Crystal; Space group; System; Functional; Calculated bandgap [eV]; experimental value
Co; Fm-3m; (111) surface, 10.2 Å film; revPBE; 0.00; bulk Co (A1, Fm-3m): band gap = 0 eV (metallic, no gap)
Sc3C2F; P-3m1; (11-20) surface, 8.3 Å film; hybrid DFT (HSE06); 1.11; -
Zn4CdMgO6; P3, #143; -; HSE06@PBE; 2.61; -
Ta2O5(0 1 0) slab; Cmmm, #65; d_slab = 19.5 Å; HSE06@PBE; 2.79; bulk Ta2O5 (phase not stated): band gap = 3.9 eV